- Br3 In1 K1 Li1 in P21/m: r²SCAN+rVV10 electron mass (along b) 0.87 m_e, electron mass (along a) 3.1 m_e, electron mass (normal to the ab plane) 4.7 m_e
- Sc3SbO7 in C2221: r2SCAN electron mass (along c) 1.2 m_e, electron mass (along a) 1.4 m_e, electron mass (along b) 34 m_e
- C17H17ClIN3O in Cc: r²SCAN+rVV10 electron mass (at 4° from c) 27 m_e
- alpha-nickel pyrophosphate: r²SCAN+U electron mass (at 2° from [101]) 34 m_e, electron mass (along b) 37 m_e
- Li8 Nb2 O9 in P-1: r2SCAN electron mass (along a) 0.68 m_e, electron mass (at 13° from the normal to the ab plane) 3.9 m_e, electron mass (at 13° from the normal to the ac plane) 35 m_e
- Cs2KP in P63/mmc: r²SCAN+rVV10 electron mass (in the ab plane) 0.24 m_e, electron mass (along c) 0.26 m_e
- Na5TlF6 in C2/m: r2SCAN electron mass (at 13° from c) 0.69 m_e, electron mass (along b) 0.84 m_e, electron mass (at 13° from the normal to the bc plane) 0.93 m_e
- Ca1 Cs2 H6 Ru1 in P-3m1: r2SCAN electron mass (in the ab plane) 0.68 m_e, electron mass (along c) 0.52 m_e
- Ba2 S6 Se1 in P-1: r²SCAN+rVV10 electron mass (at 12° from [101]) 0.53 m_e, electron mass (at 12° from [1−10]) 2.3 m_e, electron mass (at 3° from [11−1]) 3.5 m_e
- I6 Na3 Pr1 in C2: r²SCAN+rVV10 electron mass (at 5° from the normal to the bc plane) 1.3 m_e, electron mass (at 5° from c) 1.6 m_e, electron mass (along b) 1.7 m_e
- La3ScO6 in R-3: r2SCAN electron mass (in the ab plane) 0.92 m_e, electron mass (along c) 0.81 m_e
- Rb4 S11 Ta2 in Pca21: r²SCAN+rVV10 electron mass (along c) 1.2 m_e, electron mass (along b) 2.9 m_e, electron mass (along a) 7.0 m_e